DFT results

We ran r2SCAN on NdGa2Al2 (space group I4/mmm) and found that its centroid of the Nd-projected phonon DOS is 91 1/cm, its centroid of the Ga-projected phonon DOS is 153 1/cm and its centroid of the Al-projected phonon DOS is 232 1/cm. We ran r²SCAN+U on CoMnV4O12 (space group P1) and found that its centroid of the Co-projected phonon DOS is 186 1/cm, its centroid of the Mn-projected phonon DOS is 188 1/cm, its centroid of the V-projected phonon DOS is 403 1/cm and its centroid of the O-projected phonon DOS is 425 1/cm. We ran r2SCAN on V2Cr2C3 (space group C2/m) and found that its centroid of the V-projected phonon DOS is 281 1/cm, its centroid of the Cr-projected phonon DOS is 259 1/cm and its centroid of the C-projected phonon DOS is 628 1/cm. We ran r2SCAN on AgTeO2(NO3) (space group Pbcn) and found that its centroid of the Ag-projected phonon DOS is 81 1/cm, its centroid of the N-projected phonon DOS is 915 1/cm, its centroid of the Te-projected phonon DOS is 175 1/cm and its centroid of the O-projected phonon DOS is 444 1/cm. When CsGdCdSe3 (space group Cmcm) is calculated with r²SCAN+rVV10, the centroid of the Cs-projected phonon DOS is 54 1/cm, the centroid of the Gd-projected phonon DOS is 98 1/cm, the centroid of the Cd-projected phonon DOS is 109 1/cm and the centroid of the Se-projected phonon DOS is 133 1/cm. We ran r2SCAN on tristrontium dinitride (Sr3N2) (space group R-3) and found that its centroid of the Sr-projected phonon DOS is 129 1/cm and its centroid of the N-projected phonon DOS is 302 1/cm. We ran r²SCAN+rVV10 on Na4SnSe4 (space group P-42_1c) and found that its centroid of the Na-projected phonon DOS is 148 1/cm, its centroid of the Sn-projected phonon DOS is 147 1/cm and its centroid of the Se-projected phonon DOS is 122 1/cm. We ran r2SCAN on 6H-Ba3ZnIr2O9 and found that its phonon band center is 281 1/cm, its Debye temperature Θ_D based on the mean phonon frequency ⟨ω⟩ is 539 K, its largest gap in the vibrational density of states (VDOS) is 57 1/cm, its energy of zero-point lattice vibrations is 52.3 meV atom⁻¹ and its constant-volume specific heat (Cv, 298 K) is 0.310 J/(g K). When beryllium monoxide (BeO) (space group P6_3/m) is calculated with r2SCAN, the centroid of the Be-projected phonon DOS is 685 1/cm and the centroid of the O-projected phonon DOS is 548 1/cm. We ran r²SCAN+rVV10 on BaSr2S3 (space group Immm) and found that its centroid of the Ba-projected phonon DOS is 97 1/cm, its centroid of the Sr-projected phonon DOS is 116 1/cm and its centroid of the S-projected phonon DOS is 193 1/cm. We ran r2SCAN on HgAsO3 (space group P-31m) and found that its centroid of the Hg-projected phonon DOS is 71 1/cm, its centroid of the As-projected phonon DOS is 314 1/cm and its centroid of the O-projected phonon DOS is 501 1/cm. We ran r²SCAN+rVV10 on Na8HfSb4 (space group Fd-3m) and found that its centroid of the Na-projected phonon DOS is 134 1/cm, its centroid of the Hf-projected phonon DOS is 123 1/cm and its centroid of the Sb-projected phonon DOS is 96 1/cm. We ran r2SCAN on CuIn5S8 (space group F-43m) and found that its centroid of the Cu-projected phonon DOS is 97 1/cm, its centroid of the In-projected phonon DOS is 119 1/cm and its centroid of the S-projected phonon DOS is 245 1/cm. When ZnNi4O8 (space group R-3m) is calculated with r²SCAN+U, the centroid of the Zn-projected phonon DOS is 162 1/cm, the centroid of the Ni-projected phonon DOS is 340 1/cm and the centroid of the O-projected phonon DOS is 500 1/cm. When BaSbAsO6 (space group P312) is calculated with r2SCAN, the centroid of the Ba-projected phonon DOS is 96 1/cm, the centroid of the Sb-projected phonon DOS is 241 1/cm, the centroid of the As-projected phonon DOS is 308 1/cm and the centroid of the O-projected phonon DOS is 474 1/cm. We ran r2SCAN on Ba3ZrNb2O9 (space group P-3m1) and found that its centroid of the Ba-projected phonon DOS is 102 1/cm, its centroid of the Zr-projected phonon DOS is 229 1/cm, its centroid of the Nb-projected phonon DOS is 241 1/cm and its centroid of the O-projected phonon DOS is 379 1/cm.